First-principles data

Crystal & Symmetry & Functional & Remark & net magnetization [μ_B/atom] & observed \\
\hline
copper thiochromite (CuCr$_{2}$S$_{4}$) & P2/m, No. 10 & LDA & - & 0.7 & CuCr2S4 (spinel, Fd-3m): saturation moment per atom 0.71 μB \\
gold iron manganese oxide (AuFeMn$_{2}$O$_{6}$) & R3, No. 146 & GGA-PBE & - & 0.1 & - \\
CoCu$_{2}$Sn intermetallic & P$\bar{6}$m2, No. 187 & r²SCAN & not the ground state; doubtful: the run may have ended in a false, metastable or unconverged electronic or spin state & 0.5 & - \\
yttrium vanadium manganese oxide (YV$_{4}$Mn$_{3}$O$_{12}$) & C2/m, No. 12 & PBE+U & - & 0.1 & - \\